Simulation summary

RPBE run on Nb6Zn7 (R-3m), (0001) surface (remark: on the Nb side of (0001), next to Nb) finished: RPBE energy barrier for CO dissociation from the molecularly adsorbed state = 1.10 eV, CO dissociation TS energy (RPBE) = -0.95 eV
RPBE run on Hf3Al3C5 (0001) (P6_3/mmc) (remark: on the Al side of (0001), C next to Al and C, O to Al) finished: RPBE energy barrier for CO dissociation from the molecularly adsorbed state = 1.13 eV, CO dissociation TS energy (RPBE) = -0.32 eV, RPBE dissociative adsorption energy of CO (adjacent fragments) = -1.52 eV
RPBE run on Mn4FeGe (010) (Cmmm) (remark: on the Mn side of (010), next to Mn) finished: RPBE energy barrier for CO dissociation from the molecularly adsorbed state = 0.70 eV, CO dissociation TS energy (RPBE) = -0.72 eV, RPBE dissociative adsorption energy of CO (adjacent fragments) = -2.17 eV